| Compound | Space group | System | Functional | Cell length a [Å] | Length of lattice vector c [Å] | ΔV/V (per-atom volumes) [%] |
|---|---|---|---|---|---|---|
| In4La3Ge | I4/mcm | Sn_In center, 1 in 16 | r2SCAN | 8.689 | 12.14 | -0.069 |